DFT results

orthorhombic BiSbSe3, bismuth interstitial by HSE -> (3+/+) charge transition level above the VBM 0.81 eV, (3+/+) charge transition level below the CBM 0.53 eV